When ScTiPbN in P63mc, no. 186 is calculated with r2SCAN+SOC (remark: doubtful), the energy difference ΔE with respect to the P-3m1 arrangement having 0% dissimilar-atom pairs is 14.31 meV atom⁻¹. When Ga2TeS in P-6m2 (P3m1 order with 0% unlike pairs) is calculated with r²SCAN (remark: doubtful: it includes the strain energy of another functional's geometry), the energy difference ΔE with respect to the P-3m1 arrangement having 0% dissimilar-atom pairs is -0.303 meV atom⁻¹. When TaPtSe4 in C2/c, no. 15 is calculated with HSE06+D3(BJ) (remark: doubtful: it includes the strain energy of another functional's geometry), the energy difference ΔE with respect to the P-3m1 arrangement having 0% dissimilar-atom pairs is 105.7 meV atom⁻¹.